Simulation summary

Task: estimate the HSE06 on r²SCAN geometries result for an O atom (bonded to 2 In and 2 Zn; to 2 In and 1 Zn without the defect; 2.71 Å from the defect) at interstitial H (charge -1; as a hydroxyl; nearest metals Zn at 2.4 Å, In at 2.6 Å, Ga at 2.6 Å, In at 2.7 Å and In at 2.9 Å) in amorphous In-Ga-Zn oxide (In:Ga:Zn = 3:1:1) (remark: such values missed their lab check; a learned potential made the glass; metals trap two of the electrons, and in HSE06 such forms are almost never as stable as charge +1; includes a lasting rearrangement of the glass).
Answer: ¹⁷O quadrupolar coupling constant C_Q -2.29 MHz